Simulation summary

We ran HSE06 on r²SCAN geometries on an O atom (bonded to 2 In and 1 Ga; to 3 In and 1 Ga without the defect; 2.31 Å from the defect) at an O vacancy (charge +2; the missing O was bonded to 2 In and 1 Ga; nearest metals Ga at 2.1 Å, In at 2.2 Å, In at 2.3 Å, In at 3.2 Å and Zn at 3.3 Å) in In-Ga-Zn oxide (amorphous, 3:1:1 metal atomic ratio) (remark: such values missed their lab check; a learned potential made the glass; includes a lasting rearrangement of the glass) and found that its ¹⁷O quadrupole coupling constant (C_Q) is 5.00 MHz.